Simulation summary

We ran r²SCAN on TmNi4As2 (P42/mnm, #136) and found that its arsenic 4p band centre (filled states only, Fermi level at zero) is -4.92 eV.
We ran r²SCAN on SnIrSe (P21/c) and found that its DOS effective mass md* of the conduction band is 2.2 m_0, its Nc at 300 K is 8.4e+19 cm^-3, its gap to the next-higher conduction band is 0.50 eV, its hole mass is 0.39 m_0, its valence band DOS mass is 0.61 m_0 and its effective density of states in the valence band at 300 K is 1.2e+19 cm^-3.
We ran r²SCAN on WNi2Ir (I-4m2) and found that its cell volume per atom is 12.7 Å3/atom.
When PuTiCl6 (C2/m, #12) is calculated with r²SCAN+U+rVV10, the mh* at 3° from [10−1] is 25 m_0.
We ran r²SCAN on AuRh2Te4 (C2/m) and found that its unscreened plasma frequency is 3.03 eV, its vF,rms is 4.84 ×10⁵ m/s, its product of resistivity and mean free path is 30.5 ×10⁻¹⁶ Ω m², its minimum plasma frequency is 2.11 eV, its maximum plasma frequency is 3.54 eV and its resistivity–mean free path product along the best axis is 24.4 ×10⁻¹⁶ Ω m².
When KSrPuCl6 (P-31c, #163) is calculated with r²SCAN+rVV10, the closest Pu–Cl contact distance is 2.73 angstrom, the closest Sr–Cl contact distance is 2.88 angstrom and the closest K–Cl contact distance is 3.11 angstrom.
We ran r²SCAN on BaPdSn (P21/c, #14) and found that its orbital-resolved DOS at EF for Ba 5d (eV⁻¹ per Ba atom) is 0.19, its orbital-resolved DOS at EF for Pd 4d (eV⁻¹ per Pd atom) is 0.10, its orbital-resolved DOS at EF for Sn 5s (eV⁻¹ per Sn atom) is 0.023 and its orbital-resolved DOS at EF for Sn 5p (eV⁻¹ per Sn atom) is 0.29.
We ran r²SCAN on Sr2GeO4 (P21/c, #14) and found that its number of electrons in occupied 4s states per Ge atom is 0.5, its Ge 4s-band center vs. VBM (occupied states) is -6.04 eV, its number of electrons in occupied 4p states per Ge atom is 1.0, its Ge 4p-band center vs. VBM (occupied states) is -3.24 eV, its number of electrons in occupied 2p states per O atom is 5.2 and its O 2p-band center vs. VBM (occupied states) is -1.58 eV.
We ran r²SCAN with spin–orbit coupling on Ca3Ta2O8 (C2/c) and found that its Eg (r2SCAN+SOC) is 4.68 eV.
When Pd3Ag2Au (P21/m, #11) is calculated with r²SCAN, the ρ × λ (worst axis) is 12.8 ×10⁻¹⁶ Ω m².
When Rb2CuCrS4 (Fddd) is calculated with r²SCAN+rVV10, the enthalpy of formation is -0.99 eV atom⁻¹.
We ran r²SCAN+rVV10 on Ba2Cu2As3 (Cmcm, #63) and found that its electronic density of states at the Fermi level N(EF) is 0.23 per eV per atom.